Relaxed structures from a DFT study of Sb on Si's site near the interface of pseudomorphic Si0.75Ge0.25 on Si(001)

They can include metastable forms and reference structures, such as a clean host or a free molecule. Learned potentials proposed many of the starting structures, and made any amorphous part.

A periodic cell (Ge30SbSi209, charge -1), relaxed in r2SCAN:
240
Lattice="12.174 0 0 0 12.174 0 0 0 32.9198" pbc="T T T"
Si 7.915 0.599 0.693
Si 11.563 1.855 0.698
Si 3.038 3.033 0.716
Si 6.679 4.287 0.695
Ge 10.343 5.476 0.72
Si 1.829 6.685 0.715
Si 5.469 7.926 0.712
Ge 9.121 9.136 0.719
Ge 0.628 10.309 0.697
Si 4.269 11.565 0.721
Ge 0.013 0.026 2.091
Si 3.659 1.216 2.084
Ge 7.31 2.443 2.086
Si 10.968 3.634 2.109
Si 2.406 4.85 2.065
Si 6.105 6.108 2.058
Si 9.749 7.31 2.123
Si 1.229 8.48 2.112
Si 4.856 9.738 2.091
Si 8.473 10.979 2.091
Ge 4.249 5.497 3.439
Si 7.91 6.71 3.438
Si 1.864 0.611 3.468
Si 5.47 1.798 3.462
Si 9.163 3.031 3.477
Si 0.603 4.276 3.46
Si 11.58 7.895 3.478
Si 3.04 9.136 3.468
Si 6.671 10.353 3.462
Ge 10.307 11.569 3.498
Si 6.088 0.003 4.837
Si 3.611 7.319 4.84
Si 7.296 8.517 4.789
Si 10.974 9.71 4.828
Si 2.466 10.974 4.824
Si 9.722 1.244 4.891
Ge 1.21 2.435 4.866
Ge 4.869 3.626 4.874
Ge 8.532 4.879 4.851
Si 0.004 6.077 4.855
Si 7.889 0.64 6.218
Si 10.382 5.466 6.248
Si 1.822 6.683 6.221
Ge 5.481 7.885 6.201
Ge 9.136 9.08 6.199
Ge 0.621 10.367 6.22
Si 4.262 11.615 6.197
Si 11.537 1.826 6.265
Si 3.031 3.05 6.279
Si 6.707 4.253 6.258
Si 0 0.027 7.636
Si 3.656 1.226 7.611
Si 7.305 2.439 7.612
Si 10.96 3.65 7.63
Si 2.43 4.878 7.617
Si 6.082 6.053 7.618
Si 9.722 7.249 7.614
Si 1.21 8.498 7.577
Ge 4.883 9.785 7.593
Ge 8.538 10.975 7.606
Si 1.835 0.63 8.98
Si 5.477 1.856 8.969
Si 9.129 3.03 8.984
Si 0.615 4.266 8.991
Si 4.264 5.447 8.978
Si 7.905 6.649 8.967
Ge 11.556 7.915 8.994
Ge 3.007 9.144 8.991
Si 6.712 10.355 8.992
Si 10.375 11.573 9.012
Si 1.254 2.453 10.346
Si 8.491 4.842 10.341
Ge 6.115 0.028 10.362
Si 9.729 1.209 10.352
Si 4.871 3.649 10.367
Si 0.027 6.075 10.373
Ge 3.662 7.269 10.397
Ge 7.315 8.503 10.366
Si 10.951 9.76 10.399
Si 2.379 10.986 10.363
Ge 11.589 1.792 11.723
Si 3.049 3.06 11.739
Si 6.696 4.253 11.736
Ge 10.323 5.508 11.722
Ge 4.222 11.58 11.749
Si 7.947 0.632 11.77
Si 1.812 6.671 11.777
Si 5.501 7.873 11.782
Si 9.137 9.161 11.766
Si 0.607 10.344 11.753
Si 3.62 1.25 13.124
Si 7.324 2.453 13.114
Si 2.451 4.864 13.133
Si 6.11 6.058 13.134
Si 9.696 7.335 13.126
Si 1.242 8.524 13.102
Si 8.517 10.973 13.129
Si 0.01 12.135 13.145
Ge 10.95 3.648 13.153
Ge 4.884 9.713 13.167
Si 1.834 0.59 14.486
Ge 5.48 1.829 14.513
Si 9.092 3.075 14.525
Si 0.645 4.239 14.49
Si 4.282 5.464 14.496
Si 7.911 6.702 14.516
Ge 11.558 7.95 14.487
Si 3.019 9.104 14.53
Si 6.731 10.359 14.54
Si 10.337 11.571 14.486
Ge 9.713 1.225 15.9
Ge 1.23 2.416 15.907
Si 4.878 3.677 15.911
Si 8.512 4.889 15.898
Ge 12.165 6.049 15.883
Si 3.697 7.29 15.861
Si 7.314 8.523 15.89
Si 10.908 9.777 15.879
Si 2.459 10.964 15.859
Si 6.088 12.152 15.913
Si 1.92 6.542 17.18
Si 0.553 10.517 17.153
Si 7.878 0.601 17.298
Si 11.548 1.853 17.302
Si 3.086 3.029 17.287
Si 6.7 4.271 17.272
Si 10.32 5.468 17.29
Si 5.493 7.909 17.261
Si 9.122 9.141 17.274
Si 4.259 11.555 17.266
Si 3.672 1.203 18.642
Si 7.298 2.442 18.641
Si 6.08 6.086 18.636
Si 9.693 7.298 18.63
Sb 1.221 8.529 18.638
Si 4.913 9.744 18.623
Si 8.522 10.959 18.648
Si 12.162 0.044 18.665
Si 10.936 3.662 18.661
Si 2.456 4.82 18.671
Si 1.839 0.621 20.006
Si 5.484 1.827 20.012
Si 9.118 3.041 20.017
Si 0.599 4.258 20.011
Si 4.271 5.477 20.015
Si 7.89 6.692 20.016
Si 6.711 10.352 20.018
Si 10.342 11.569 20.011
Si 11.409 7.867 20.125
Si 3.202 9.185 20.127
Si 6.09 0.003 21.376
Si 9.734 1.217 21.38
Si 1.216 2.437 21.376
Si 4.871 3.65 21.379
Si 8.515 4.867 21.375
Si 12.168 6.056 21.409
Si 3.674 7.28 21.41
Si 7.3 8.521 21.381
Si 10.931 9.766 21.41
Si 2.44 10.996 21.409
Si 7.912 0.608 22.743
Si 11.563 1.825 22.736
Si 3.042 3.05 22.737
Si 6.696 4.259 22.742
Si 1.824 6.702 22.749
Si 0.609 10.349 22.747
Si 10.332 5.465 22.755
Si 5.493 7.911 22.762
Si 9.112 9.134 22.761
Si 4.274 11.585 22.757
Si 12.169 0.004 24.103
Si 3.652 1.232 24.111
Si 7.303 2.433 24.102
Si 10.952 3.642 24.111
Si 2.433 4.87 24.103
Si 6.094 6.081 24.113
Si 9.737 7.302 24.107
Si 1.215 8.525 24.11
Si 4.868 9.744 24.106
Si 8.51 10.962 24.115
Si 1.823 0.614 25.463
Si 5.479 1.832 25.467
Si 9.126 3.038 25.468
Si 0.607 4.263 25.463
Si 4.26 5.48 25.463
Si 7.917 6.692 25.472
Si 11.562 7.914 25.466
Si 3.043 9.136 25.465
Si 6.688 10.351 25.473
Si 10.345 11.567 25.466
Si 6.08 0.003 26.827
Si 9.736 1.216 26.83
Si 1.216 2.438 26.824
Si 4.869 3.655 26.825
Si 8.521 4.863 26.828
Si 12.171 6.087 26.824
Si 3.65 7.306 26.819
Si 7.304 8.521 26.825
Si 10.954 9.741 26.824
Si 2.432 10.962 26.822
Si 7.907 0.608 28.185
Si 11.565 1.831 28.185
Si 3.044 3.046 28.182
Si 6.692 4.26 28.186
Si 10.346 5.474 28.183
Si 1.826 6.699 28.179
Si 5.477 7.911 28.178
Si 9.129 9.133 28.184
Si 0.609 10.351 28.18
Si 4.255 11.569 28.186
Si 0.003 0.003 29.54
Si 3.649 1.222 29.547
Si 7.297 2.432 29.546
Si 2.435 4.874 29.539
Si 6.078 6.085 29.541
Si 9.733 7.301 29.537
Si 1.219 8.526 29.539
Si 4.869 9.736 29.534
Si 8.518 10.959 29.545
Si 10.956 3.653 29.551
Si 1.826 0.611 30.904
Si 5.473 1.828 30.912
Si 9.123 3.041 30.903
Si 0.615 4.265 30.902
Si 4.255 5.481 30.908
Si 7.902 6.698 30.894
Si 11.563 7.909 30.887
Si 3.051 9.126 30.899
Si 6.689 10.35 30.898
Si 10.35 11.574 30.896
Si 8.494 4.867 32.246
Si 10.953 9.736 32.228
Si 2.471 10.961 32.248
Si 9.741 1.219 32.267
Si 1.219 2.438 32.263
Si 4.856 3.653 32.271
Si 0.018 6.097 32.253
Si 3.648 7.305 32.274
Si 7.274 8.515 32.25
Si 6.085 12.171 32.266

A periodic cell (Ge30SbSi209, net moment 1 μB), relaxed in r2SCAN:
240
Lattice="12.174 0 0 0 12.174 0 0 0 32.9198" pbc="T T T"
Si 7.914 0.599 0.694
Si 11.563 1.854 0.699
Si 3.037 3.032 0.717
Si 6.679 4.287 0.695
Ge 10.343 5.476 0.72
Si 1.828 6.685 0.715
Si 5.469 7.926 0.712
Ge 9.121 9.136 0.719
Ge 0.628 10.309 0.697
Si 4.268 11.565 0.721
Ge 0.013 0.026 2.091
Si 3.659 1.215 2.084
Ge 7.309 2.443 2.086
Si 10.968 3.634 2.109
Si 2.406 4.851 2.065
Si 6.104 6.108 2.059
Si 9.749 7.31 2.123
Si 1.229 8.48 2.112
Si 4.857 9.738 2.091
Si 8.473 10.979 2.091
Ge 4.248 5.497 3.44
Si 7.91 6.71 3.438
Si 1.864 0.61 3.468
Si 5.469 1.798 3.462
Si 9.162 3.03 3.477
Si 0.602 4.276 3.461
Si 11.58 7.895 3.477
Si 3.04 9.136 3.467
Si 6.671 10.353 3.462
Ge 10.307 11.568 3.498
Si 6.088 0.003 4.838
Si 3.611 7.319 4.84
Si 7.295 8.517 4.789
Si 10.973 9.71 4.828
Si 2.466 10.973 4.824
Si 9.721 1.244 4.891
Ge 1.21 2.435 4.866
Ge 4.869 3.626 4.874
Ge 8.531 4.879 4.852
Si 0.004 6.078 4.855
Si 7.888 0.64 6.219
Si 10.381 5.465 6.248
Si 1.822 6.683 6.222
Ge 5.48 7.885 6.201
Ge 9.135 9.08 6.199
Ge 0.62 10.367 6.22
Si 4.262 11.615 6.198
Si 11.536 1.825 6.265
Si 3.03 3.05 6.278
Si 6.706 4.253 6.258
Si -0.001 0.027 7.636
Si 3.655 1.225 7.612
Si 7.304 2.439 7.613
Si 10.959 3.65 7.63
Si 2.429 4.878 7.617
Si 6.081 6.054 7.618
Si 9.722 7.249 7.613
Si 1.209 8.498 7.578
Ge 4.882 9.785 7.594
Ge 8.538 10.974 7.606
Si 1.834 0.63 8.98
Si 5.476 1.855 8.969
Si 9.128 3.03 8.985
Si 0.614 4.266 8.991
Si 4.263 5.447 8.978
Si 7.905 6.649 8.967
Ge 11.556 7.915 8.994
Ge 3.007 9.144 8.991
Si 6.711 10.355 8.992
Si 10.374 11.572 9.012
Si 1.253 2.453 10.346
Si 8.49 4.842 10.342
Ge 6.114 0.028 10.362
Si 9.728 1.209 10.352
Si 4.87 3.648 10.367
Si 0.026 6.075 10.373
Ge 3.661 7.269 10.396
Ge 7.314 8.503 10.366
Si 10.951 9.76 10.399
Si 2.379 10.986 10.363
Ge 11.588 1.791 11.723
Si 3.048 3.059 11.739
Si 6.694 4.253 11.736
Ge 10.322 5.507 11.723
Ge 4.221 11.58 11.749
Si 7.945 0.631 11.77
Si 1.811 6.671 11.777
Si 5.5 7.873 11.781
Si 9.136 9.16 11.766
Si 0.606 10.344 11.753
Si 3.619 1.25 13.124
Si 7.323 2.453 13.115
Si 2.449 4.864 13.133
Si 6.108 6.059 13.135
Si 9.695 7.335 13.126
Si 1.241 8.524 13.102
Si 8.517 10.973 13.13
Si 0.009 12.135 13.145
Ge 10.949 3.647 13.152
Ge 4.883 9.713 13.167
Si 1.833 0.591 14.486
Ge 5.479 1.829 14.513
Si 9.092 3.074 14.525
Si 0.643 4.239 14.49
Si 4.281 5.463 14.496
Si 7.909 6.701 14.516
Ge 11.558 7.949 14.487
Si 3.018 9.104 14.529
Si 6.729 10.359 14.54
Si 10.337 11.571 14.486
Ge 9.713 1.224 15.9
Ge 1.23 2.416 15.908
Si 4.877 3.677 15.911
Si 8.51 4.888 15.897
Ge 12.163 6.048 15.883
Si 3.696 7.29 15.861
Si 7.314 8.523 15.891
Si 10.908 9.776 15.879
Si 2.459 10.964 15.858
Si 6.088 12.153 15.912
Si 1.916 6.543 17.181
Si 0.554 10.516 17.153
Si 7.878 0.601 17.298
Si 11.547 1.852 17.301
Si 3.085 3.029 17.287
Si 6.699 4.27 17.272
Si 10.319 5.466 17.29
Si 5.492 7.909 17.261
Si 9.121 9.141 17.275
Si 4.259 11.556 17.266
Si 3.672 1.204 18.643
Si 7.298 2.442 18.641
Si 6.08 6.086 18.637
Si 9.692 7.297 18.63
Sb 1.221 8.531 18.638
Si 4.913 9.745 18.623
Si 8.521 10.959 18.648
Si 12.163 0.045 18.665
Si 10.936 3.662 18.661
Si 2.455 4.821 18.672
Si 1.839 0.621 20.006
Si 5.484 1.827 20.013
Si 9.117 3.04 20.017
Si 0.599 4.257 20.011
Si 4.271 5.476 20.015
Si 7.889 6.691 20.015
Si 6.712 10.352 20.018
Si 10.342 11.568 20.011
Si 11.411 7.865 20.123
Si 3.201 9.185 20.126
Si 6.091 0.004 21.376
Si 9.734 1.217 21.379
Si 1.217 2.436 21.377
Si 4.871 3.649 21.38
Si 8.515 4.867 21.375
Si 12.169 6.055 21.41
Si 3.674 7.28 21.41
Si 7.301 8.521 21.38
Si 10.932 9.765 21.409
Si 2.441 10.996 21.409
Si 7.912 0.607 22.743
Si 11.563 1.825 22.736
Si 3.042 3.049 22.737
Si 6.695 4.259 22.742
Si 1.824 6.702 22.75
Si 0.609 10.348 22.747
Si 10.332 5.464 22.755
Si 5.493 7.911 22.762
Si 9.112 9.133 22.76
Si 4.275 11.585 22.758
Si 12.17 0.004 24.103
Si 3.652 1.232 24.111
Si 7.304 2.433 24.102
Si 10.952 3.642 24.11
Si 2.434 4.87 24.103
Si 6.094 6.08 24.113
Si 9.738 7.301 24.106
Si 1.215 8.525 24.11
Si 4.868 9.744 24.106
Si 8.511 10.962 24.115
Si 1.824 0.614 25.462
Si 5.48 1.832 25.467
Si 9.126 3.037 25.468
Si 0.607 4.262 25.463
Si 4.26 5.479 25.463
Si 7.917 6.692 25.471
Si 11.562 7.914 25.466
Si 3.043 9.135 25.465
Si 6.689 10.35 25.472
Si 10.346 11.567 25.466
Si 6.08 0.003 26.827
Si 9.737 1.216 26.83
Si 1.216 2.438 26.824
Si 4.869 3.655 26.824
Si 8.521 4.863 26.828
Si 12.172 6.087 26.824
Si 3.651 7.306 26.819
Si 7.304 8.521 26.825
Si 10.955 9.74 26.824
Si 2.433 10.962 26.822
Si 7.907 0.608 28.185
Si 11.565 1.831 28.185
Si 3.044 3.046 28.182
Si 6.692 4.259 28.186
Si 10.346 5.474 28.184
Si 1.826 6.699 28.179
Si 5.477 7.91 28.178
Si 9.129 9.133 28.184
Si 0.609 10.351 28.18
Si 4.255 11.569 28.186
Si 0.003 0.002 29.54
Si 3.649 1.222 29.546
Si 7.297 2.432 29.546
Si 2.435 4.874 29.539
Si 6.078 6.085 29.541
Si 9.733 7.301 29.537
Si 1.219 8.525 29.539
Si 4.87 9.736 29.534
Si 8.519 10.959 29.545
Si 10.956 3.653 29.551
Si 1.826 0.61 30.904
Si 5.473 1.827 30.912
Si 9.123 3.04 30.903
Si 0.615 4.265 30.902
Si 4.255 5.48 30.908
Si 7.902 6.697 30.894
Si 11.563 7.909 30.887
Si 3.052 9.126 30.898
Si 6.69 10.349 30.898
Si 10.35 11.574 30.896
Si 8.494 4.867 32.246
Si 10.953 9.736 32.229
Si 2.471 10.96 32.248
Si 9.741 1.219 32.267
Si 1.219 2.438 32.263
Si 4.856 3.654 32.272
Si 0.018 6.098 32.253
Si 3.648 7.304 32.274
Si 7.275 8.516 32.251
Si 6.085 12.171 32.267

A periodic cell (Ge30SbSi209, charge +1), relaxed in r2SCAN:
240
Lattice="12.174 0 0 0 12.174 0 0 0 32.9198" pbc="T T T"
Si 7.914 0.601 0.694
Si 11.563 1.856 0.699
Si 3.037 3.034 0.717
Si 6.68 4.288 0.696
Ge 10.343 5.477 0.72
Si 1.829 6.686 0.715
Si 5.469 7.927 0.712
Ge 9.121 9.137 0.719
Ge 0.628 10.311 0.697
Si 4.268 11.567 0.721
Ge 0.013 0.027 2.091
Si 3.659 1.217 2.084
Ge 7.309 2.445 2.087
Si 10.968 3.635 2.109
Si 2.407 4.852 2.066
Si 6.105 6.11 2.059
Si 9.75 7.311 2.122
Si 1.23 8.482 2.111
Si 4.857 9.74 2.091
Si 8.473 10.98 2.091
Ge 4.248 5.498 3.44
Si 7.91 6.711 3.438
Si 1.863 0.611 3.469
Si 5.469 1.799 3.462
Si 9.162 3.031 3.478
Si 0.602 4.277 3.461
Si 11.58 7.896 3.477
Si 3.04 9.137 3.467
Si 6.671 10.354 3.462
Ge 10.307 11.569 3.497
Si 6.088 0.004 4.838
Si 3.612 7.32 4.84
Si 7.295 8.518 4.789
Si 10.973 9.711 4.828
Si 2.465 10.974 4.824
Si 9.721 1.245 4.891
Ge 1.21 2.436 4.867
Ge 4.869 3.628 4.874
Ge 8.532 4.88 4.852
Si 0.004 6.079 4.855
Si 7.888 0.64 6.219
Si 10.382 5.466 6.247
Si 1.822 6.684 6.222
Ge 5.48 7.885 6.2
Ge 9.135 9.08 6.198
Ge 0.62 10.367 6.22
Si 4.261 11.615 6.197
Si 11.536 1.825 6.265
Si 3.03 3.05 6.278
Si 6.707 4.253 6.258
Si -0.001 0.027 7.636
Si 3.655 1.225 7.611
Si 7.304 2.44 7.613
Si 10.959 3.651 7.63
Si 2.429 4.878 7.617
Si 6.081 6.055 7.617
Si 9.722 7.25 7.613
Si 1.209 8.499 7.578
Ge 4.882 9.785 7.593
Ge 8.538 10.974 7.605
Si 1.834 0.629 8.98
Si 5.475 1.855 8.969
Si 9.127 3.03 8.986
Si 0.613 4.266 8.992
Si 4.263 5.447 8.978
Si 7.904 6.649 8.966
Ge 11.555 7.914 8.994
Ge 3.007 9.144 8.991
Si 6.711 10.354 8.991
Si 10.374 11.572 9.012
Si 1.253 2.452 10.346
Si 8.49 4.842 10.341
Ge 6.114 0.027 10.361
Si 9.728 1.208 10.352
Si 4.87 3.648 10.367
Si 0.026 6.075 10.373
Ge 3.661 7.27 10.396
Ge 7.314 8.503 10.365
Si 10.951 9.76 10.399
Si 2.379 10.985 10.363
Ge 11.588 1.79 11.723
Si 3.048 3.058 11.739
Si 6.693 4.252 11.736
Ge 10.322 5.506 11.722
Ge 4.222 11.579 11.748
Si 7.945 0.63 11.769
Si 1.811 6.67 11.776
Si 5.5 7.872 11.78
Si 9.136 9.158 11.765
Si 0.606 10.343 11.753
Si 3.619 1.248 13.124
Si 7.322 2.452 13.115
Si 2.449 4.863 13.133
Si 6.107 6.059 13.135
Si 9.696 7.334 13.127
Si 1.24 8.523 13.103
Si 8.517 10.972 13.13
Si 0.008 12.135 13.145
Ge 10.949 3.647 13.151
Ge 4.883 9.713 13.167
Si 1.832 0.591 14.486
Ge 5.478 1.828 14.512
Si 9.092 3.073 14.524
Si 0.642 4.238 14.489
Si 4.28 5.461 14.496
Si 7.908 6.7 14.517
Ge 11.558 7.948 14.487
Si 3.018 9.103 14.528
Si 6.729 10.358 14.539
Si 10.336 11.57 14.486
Ge 9.713 1.224 15.899
Ge 1.23 2.417 15.907
Si 4.877 3.675 15.91
Si 8.509 4.887 15.896
Ge 12.161 6.047 15.882
Si 3.695 7.289 15.862
Si 7.313 8.523 15.891
Si 10.909 9.775 15.879
Si 2.46 10.964 15.857
Si 6.088 12.152 15.911
Si 1.913 6.54 17.182
Si 0.556 10.514 17.154
Si 7.879 0.6 17.297
Si 11.547 1.851 17.299
Si 3.085 3.028 17.286
Si 6.699 4.268 17.271
Si 10.318 5.463 17.289
Si 5.492 7.907 17.262
Si 9.121 9.14 17.275
Si 4.259 11.556 17.266
Si 3.673 1.204 18.643
Si 7.298 2.441 18.642
Si 6.081 6.084 18.637
Si 9.692 7.295 18.629
Sb 1.223 8.529 18.636
Si 4.914 9.745 18.624
Si 8.522 10.959 18.648
Si 12.163 0.044 18.664
Si 10.937 3.66 18.661
Si 2.455 4.82 18.672
Si 1.84 0.62 20.005
Si 5.484 1.827 20.014
Si 9.117 3.039 20.016
Si 0.598 4.255 20.01
Si 4.272 5.475 20.015
Si 7.888 6.691 20.016
Si 6.713 10.352 20.018
Si 10.342 11.567 20.01
Si 11.415 7.862 20.118
Si 3.199 9.185 20.123
Si 6.092 0.004 21.377
Si 9.736 1.217 21.378
Si 1.218 2.436 21.378
Si 4.872 3.649 21.38
Si 8.514 4.866 21.376
Si 12.171 6.054 21.409
Si 3.675 7.28 21.41
Si 7.301 8.521 21.381
Si 10.933 9.764 21.408
Si 2.442 10.996 21.409
Si 7.914 0.607 22.743
Si 11.563 1.825 22.736
Si 3.043 3.049 22.738
Si 6.695 4.259 22.743
Si 0.61 10.347 22.747
Si 10.332 5.463 22.755
Si 1.824 6.702 22.75
Si 5.494 7.911 22.763
Si 9.113 9.133 22.76
Si 4.276 11.585 22.758
Si 12.172 0.004 24.103
Si 3.654 1.232 24.111
Si 7.305 2.433 24.102
Si 10.953 3.642 24.11
Si 2.434 4.87 24.103
Si 6.095 6.08 24.114
Si 9.738 7.302 24.107
Si 1.216 8.525 24.11
Si 4.87 9.744 24.107
Si 8.514 10.962 24.115
Si 1.825 0.614 25.462
Si 5.481 1.832 25.467
Si 9.127 3.038 25.468
Si 0.607 4.263 25.463
Si 4.26 5.48 25.463
Si 7.917 6.692 25.471
Si 11.562 7.914 25.466
Si 3.044 9.136 25.465
Si 6.691 10.351 25.472
Si 10.347 11.567 25.466
Si 6.081 0.004 26.827
Si 9.738 1.217 26.83
Si 1.217 2.439 26.824
Si 4.87 3.656 26.825
Si 8.522 4.864 26.828
Si 12.172 6.088 26.825
Si 3.651 7.307 26.82
Si 7.305 8.522 26.825
Si 10.956 9.741 26.825
Si 2.433 10.963 26.822
Si 7.908 0.609 28.185
Si 11.566 1.832 28.186
Si 3.045 3.047 28.183
Si 6.692 4.261 28.186
Si 10.346 5.475 28.184
Si 1.827 6.7 28.18
Si 5.478 7.912 28.178
Si 9.13 9.134 28.184
Si 0.61 10.351 28.18
Si 4.256 11.57 28.186
Si 0.004 0.004 29.54
Si 3.65 1.224 29.546
Si 7.298 2.433 29.546
Si 2.436 4.875 29.539
Si 6.079 6.087 29.541
Si 9.734 7.303 29.538
Si 1.22 8.527 29.54
Si 4.871 9.738 29.534
Si 8.52 10.96 29.545
Si 10.957 3.655 29.551
Si 1.826 0.612 30.904
Si 5.473 1.829 30.912
Si 9.124 3.042 30.903
Si 0.616 4.267 30.902
Si 4.255 5.482 30.908
Si 7.903 6.699 30.894
Si 11.563 7.91 30.888
Si 3.052 9.127 30.898
Si 6.69 10.351 30.899
Si 10.351 11.575 30.896
Si 8.495 4.869 32.247
Si 10.953 9.738 32.23
Si 2.471 10.962 32.249
Si 9.742 1.22 32.268
Si 1.219 2.439 32.264
Si 4.856 3.655 32.272
Si 0.018 6.099 32.254
Si 3.649 7.306 32.274
Si 7.275 8.517 32.251
Si 6.085 12.173 32.267
